Formula, Case, Method, Calculated direct band gap [eV]
WMoO4, nanosheet, HSE06 hybrid DFT, 2.514